First-principles data

HSE gives Ge replacing Al (GeAl) in Zn3Al in I4/mmm (1 in every 8 substituted) a substitution energy of 0.37 eV.
r²SCAN predicts that Mo substituting for Ta in TaCr2 in Fd-3m (1 in 8) has a substitution energy of 0.81 eV.
HSE predicts that Sc replacing In (ScIn) in chalcopyrite AgInS2 in I-42d (1 in every 8 substituted) has a substitution energy of -2.90 eV.
HSE predicts that Ge replacing Al (GeAl) in Ga2AlAsSb2 in Cm (1 in every 6 substituted) (remark: doubtful: it includes the strain energy of another functional's geometry) has a substitution energy of 1.65 eV.
SOGGA predicts that Rh substituting for Ru in RuSn2 in I4/mcm (1 in 8) (remark: doubtful: it includes the strain energy of another functional's geometry) has a substitution energy of -0.90 eV.
GGA-PBEsol gives B replacing C (BC) in Nb2AuC in P63/mmc (1 in every 8 substituted) a substitution energy of 0.54 eV.
r²SCAN gives vanadium replacing Ti in Ti3N in R-3c (1 in every 24 substituted) a substitution energy of 0.45 eV.
r2SCAN+SOC predicts that Pd replacing Ru (PdRu) (next to 8 Al, 2 Co, 1 Ni and 3 Ru) in Ru3CoNi2Al6 in Amm2 (1 in every 6 substituted) has a substitution energy of -0.32 eV.
HSE gives Sb replacing Te (SbTe) in BaH2TeO2F4 in Pmn21 (1 in every 4 substituted) a substitution energy of -0.11 eV.
GGA-PBEsol predicts that W replacing Mo (WMo) (site 2 of 2) in beta-MgMoO4 in C2/m (1 in every 4 substituted) has a substitution energy of -0.60 eV.
PET-MAD-S 1.6 (machine-learned potential) gives Cl replacing S (ClS) (site 3 of 3) in TaMo3S6Se2 in P-6m2 (1 in every 18 substituted) (remark: doubtful: it includes the strain energy of another functional's geometry) a substitution energy of 0.48 eV.
r2SCAN+rVV10 predicts that P replacing Si (PSi) (site 1 of 7) in Sn4Ge5Si7 in Cm (1 in every 14 substituted) has a substitution energy of 0.25 eV.
GGA-PBEsol gives an aluminum atom occupying a bismuth lattice site in cubic Nb3Bi in #223 (1/8 substitution) a substitution energy of -0.52 eV.
PET-OMat-S (machine-learned potential) gives Al replacing Ga (AlGa) in Y2PdGa in P4/mmm (1 in every 8 substituted) a substitution energy of 0.41 eV.
optPBE-vdW predicts that Ge replacing Si (GeSi) in Ni6BSi2 in P31m (1 in every 6 substituted) has a substitution energy of 0.66 eV.
GGA-PBEsol gives S replacing Bi (SBi) in MgAgBi in P4/nmm (1 in every 8 substituted) a substitution energy of -0.68 eV.
r²SCAN predicts that Pb replacing Ge (PbGe) in SrMgIrGe2 in I-4m2 (1 in every 10 substituted) has a substitution energy of 0.87 eV.
HSE predicts that Sn substituting for Sb (site 2 of 2) in Ga6P3AsSb2 in P3m1 (1 in 6) (remark: doubtful: it includes the strain energy of another functional's geometry) has a substitution energy of 0.83 eV.
r2SCAN+rVV10 predicts that Bi substituting for Te in a sheet of WSTe (1 in 12) has a substitution energy of 1.60 eV.
r2SCAN+SOC gives Sn replacing Ge (SnGe) in La2Ir4GeAs3 in P-4m2 (1 in every 4 substituted) a substitution energy of 0.94 eV.
HSE gives Sb replacing Cu (SbCu) in chalcopyrite CuGaS2 (1 in every 8 substituted) a substitution energy of 3.58 eV.
r²SCAN predicts that C replacing B (CB) in LaMn2BSi2 in P4/mmm (1 in every 4 substituted) (remark: doubtful: the cells may be in different spin or electronic states, so their differences needn't come from the stated change) has a substitution energy of 0.49 eV.
GGA-PBEsol gives Cd replacing In (CdIn) in Mg4Pt2InAl in P-6m2 (1 in every 4 substituted) a substitution energy of 0.51 eV.
HSE gives S replacing O (SO) (site 2 of 4) in Ga2GeO5 in Pnnm (1 in every 20 substituted) a substitution energy of 3.41 eV.
r²SCAN gives P replacing Te (PTe) (site 1 of 5) in Cd5ZnSeTe5 in Cm (1 in every 15 substituted) a substitution energy of 1.54 eV.
HSE gives Hg replacing Zn (HgZn) in SrCa2ZnO4 in Cmcm (1 in every 4 substituted) a substitution energy of 3.37 eV.
PET-OMat-S (machine-learned potential) gives Pt replacing Cu (PtCu) in Cu2In2Sb in C2/m (1 in every 12 substituted) (remark: doubtful: it relaxed to a cell whose proportions differ from the given one's by over 8%) a substitution energy of -0.96 eV.
SevenNet-0 (machine-learned potential) gives Bi replacing Si (BiSi) in Ca2GeSiN4 in I-4 (1 in every 4 substituted) a substitution energy of 5.41 eV.
r2SCAN+SOC predicts that Zr substituting for Mo in A15 Mo3Sn in Pm-3n (1 in 24) has a substitution energy of -0.77 eV.
r2SCAN+SOC gives Zn replacing In (ZnIn) (8-fold site) in La3YIn4 in P4/mmm (1 in every 16 substituted) (remark: doubtful: it includes the strain energy of another functional's geometry) a substitution energy of 0.64 eV.
r²SCAN gives a boron atom occupying a zinc lattice site (site 2 of 4) in triclinic Hg3Zn4Te7 in #1 (1/8 substitution) (remark: doubtful) a substitution energy of 3.48 eV.
r²SCAN gives Mg substituting for In (2-fold site) in In2SnBi2 in C2/m (1 in 12) a substitution energy of -0.23 eV.